Q: What does GGA-PBEsol give for AlCoCu in P-62m (at the lattice parameters of TiCoAl)?
A: The density of states within about 0.2 eV of the Fermi level is 0.824 states/eV per atom, the spin polarisation near the Fermi level is -37.54 % and the largest spin moment on one atom is 0.590 μB.

Task: estimate the HSE12s result for TlHf2C in P63/mmc (+1.5% axial strain in the [0001] direction).
Answer: density of states within about 0.2 eV of the Fermi level 0.179 states/eV per atom

Q: What does r²SCAN give for Ti2YAs3 in I4/mmm?
A: The density of states within about 0.2 eV of the Fermi level is 0.751 states/eV per atom.

Q: What does r2SCAN+rVV10 give for BiSbAs2 in R3m?
A: The density of states within about 0.2 eV of the Fermi level is 0.161 states/eV per atom and the mean Fermi velocity is 5.203 10⁵ m/s.

Q: What does HSE give for MnP-type ZrTe (at 1 gigapascals)?
A: The density of states within about 0.2 eV of the Fermi level is 0.310 states/eV per atom.

Task: estimate the LDA result for Nb3TeSe in Cmcm (remark: doubtful).
Answer: density of states within about 0.2 eV of the Fermi level 0.501 states/eV per atom

Task: estimate the LAK result for NiYbAs in P-62m (at 6 gigapascals).
Answer: density of states within about 0.2 eV of the Fermi level 0.478 states/eV per atom

Q: What does optB88-vdW give for MoTiHf4 in Amm2 (at 2 gigapascals)?
A: The density of states within about 0.2 eV of the Fermi level is 1.199 states/eV per atom.

Q: What does r²SCAN give for Co2YGe2 in I4/mmm?
A: The density of states within about 0.2 eV of the Fermi level is 0.516 states/eV per atom.

Q: What does r2SCAN+SOC give for MoFeB2 in Amm2?
A: The density of states within about 0.2 eV of the Fermi level is 0.400 states/eV per atom, the largest spin moment on one atom is 2.332 μB and the largest orbital moment on one atom, in size is 0.034 μB.

Q: What does HSE give for Bi2FeZr6 in P-62m?
A: The density of states within about 0.2 eV of the Fermi level is 0.510 states/eV per atom.

Q: What does LDA give for SrAuSi2 in Cmcm (on the lattice of SrPdSi2)?
A: The density of states within about 0.2 eV of the Fermi level is 0.356 states/eV per atom.

Q: What does GGA-PBEsol give for CuBa2O3 in Immm (biaxially strained by +1.2% in the (001) plane)?
A: The density of states within about 0.2 eV of the Fermi level is 0.117 states/eV per atom, the energy relative to the unstrained cell is 2.004 meV/atom and the mean in-plane stress, positive in tension is 1.769 GPa.

Task: estimate the r²SCAN result for NiCo2Si2 in R3m.
Answer: density of states within about 0.2 eV of the Fermi level 0.474 states/eV per atom, shear modulus (Hill average) 87.27 GPa, Young's modulus (Hill average) 231.7 GPa, elastic constant C11 438.1 GPa, elastic constant C12 196.2 GPa and elastic constant C13 117.7 GPa

Task: estimate the HSE12 result for Sn7Ir2Ca in I4/mmm.
Answer: density of states within about 0.2 eV of the Fermi level 0.292 states/eV per atom

Task: estimate the GGA-PBEsol result for Al3Rh5 in Cmmm.
Answer: density of states within about 0.2 eV of the Fermi level 0.637 states/eV per atom, shear modulus (Hill average) 85.67 GPa, Young's modulus (Hill average) 227.8 GPa, Poisson's ratio (Hill average) 0.330, longitudinal speed of sound in a polycrystal 6.049 km/s and transverse speed of sound in a polycrystal 3.048 km/s